Formula & Symmetry & Case & Method & r2SCAN+U bandgap with 4f electrons treated as valence [eV] \\
\hline
EuLu2O4 & Pnma & U: 5, valence: 2, element: Eu & r²SCAN+U, with Eu²⁺ and U = 5 eV & 2.00 \\